Computed values

| formula | symmetry | method | result |
|---|---|---|---|
| WTiZrSnS8 | P-1 | HSE06 | theoretical bandgap energy 0.00 eV |
| magnesium lanthanum vanadium oxide (MgLa2VO6) | R-3 | MS-PBEl | net spin moment 0.10 μB/atom |
| Bi2TlO4F | C2/m | r2SCAN | lowest q = 0 optical phonon frequency ν_opt (minus sign if imaginary) 50.73 cm-1; average high-frequency dielectric constant 5.913; long-wavelength index of refraction (isotropic average) 2.432 |
| Ga3BNAs3 | Amm2 | PBEsol | lowest q = 0 optical phonon frequency ν_opt (minus sign if imaginary) 70.94 cm-1 |